Calculated properties

| Crystal | System | Functional | Remark | Result |
|---|---|---|---|---|
| amorphous In-Ga-O with In:Ga = 1:1 | Ga atom (bonded to 5 O; 2.51 Å from the defect) at interstitial H (charge +1; as a hydroxyl; nearest metals Ga at 2.4 Å, Ga at 2.5 Å, Ga at 2.5 Å, Ga at 2.6 Å and In at 3.2 Å) | DFT-r2SCAN | such values missed their lab check; a learned potential made the glass | quadrupole coupling C_Q of ⁷¹Ga -27.1 MHz; field-gradient asymmetry η 0.42 |
| amorphous Ga2O3 | Ga atom (neighbours O at 1.84, 1.87, 1.95 and 2.31 Å; H at 1.67 Å; nearest metal Ga at 3.15 Å; 1.67 Å from the defect) at an O vacancy holding one H (charge +1; as H on metal; the missing O was bonded to 3 Ga; nearest metals Ga at 1.7 Å, Ga at 2.1 Å, Ga at 2.3 Å, Ga at 3.3 Å and Ga at 3.3 Å) | DFT-r2SCAN | such values missed their lab check; a learned potential made the glass | quadrupole coupling C_Q of ⁷¹Ga -21.7 MHz; field-gradient asymmetry η 0.32 |
| non-crystalline In–Ga–Zn oxide with [In]:[Ga]:[Zn] = 2:3:1 | Ga atom (bonded to 4 O at 1.82 to 1.89 Å), pristine structure from quench run 3 | LAK on r²SCAN geometries | such values missed their lab check; a learned potential made the glass | quadrupole coupling C_Q of ⁷¹Ga 16.5 MHz |
| amorphous In-Ga oxide (In:Ga = 1:5) | Ga atom (bonded to 4 O at 1.80 to 1.88 Å) (the lower in coupling of 2 such), defect-free, quenched sample 7 | r²SCAN with semicore states | such values missed their lab check; a learned potential made the glass | quadrupole coupling C_Q of ⁷¹Ga -21.9 MHz |
| non-crystalline In–Ga–Zn oxide with [In]:[Ga]:[Zn] = 1:3:2 | Ga atom (neighbours O at 1.89, 1.95, 2.01 and 2.14 Å; H at 1.58 Å; nearest metal Ga at 2.81 Å; 1.58 Å from the defect) at an O vacancy with one H 3.6 Å away (charge -1; as H on metal; the missing O was bonded to 1 Ga and 3 Zn; the metals nearest to the vacant site are Zn at 1.2 Å, Ga at 1.6 Å, Zn at 2.4 Å, Ga at 3.0 Å and Ga at 3.5 Å) | LAK on r²SCAN geometries | such values missed their lab check; a learned potential made the glass; metals trap two of the electrons, and in HSE06 such forms are almost never as stable as charge +1 | quadrupole coupling C_Q of ⁷¹Ga -18.9 MHz; field-gradient asymmetry η 0.39 |
| amorphous Ga-Zn oxide (Ga:Zn = 5:1) | Ga atom (bonded to 4 O; 2.91 Å from the defect) at an O vacancy (charge +2; the missing O was bonded to 3 Ga; nearest metals Ga at 1.8 Å, Ga at 2.4 Å, Ga at 2.6 Å, Ga at 2.9 Å and Ga at 3.3 Å) | DFT-r2SCAN | such values missed their lab check; a learned potential made the glass; includes a lasting rearrangement of the glass | quadrupole coupling C_Q of ⁷¹Ga 25.4 MHz; field-gradient asymmetry η 0.73 |
| amorphous Ga-Zn-O with Ga:Zn = 2:1 | Ga atom (bonded to 4 O; 3.57 Å from the defect) at an O vacancy (charge +2; the missing O was bonded to 2 Ga and 1 Zn; nearest metals Ga at 1.9 Å, Ga at 2.2 Å, Zn at 2.5 Å, Ga at 3.4 Å and Ga at 3.5 Å) | DFT-r2SCAN | such values missed their lab check; a learned potential made the glass; the sign means little, as η is near 1 | quadrupole coupling C_Q of ⁷¹Ga -8.2 MHz; field-gradient asymmetry η 0.92 |
| non-crystalline In–Ga–Zn oxide with [In]:[Ga]:[Zn] = 2:1:3 | Ga atom (bonded to 4 O; 2.44 Å from the defect) at interstitial H (charge +1; as a hydroxyl; nearest metals Zn at 2.4 Å, Ga at 2.4 Å, In at 2.4 Å, Zn at 2.6 Å and In at 2.7 Å) | HSE06 on r²SCAN geometries | such values missed their lab check; a learned potential made the glass; includes a lasting rearrangement of the glass; the sign means little, as η is near 1 | quadrupole coupling C_Q of ⁷¹Ga -17.2 MHz |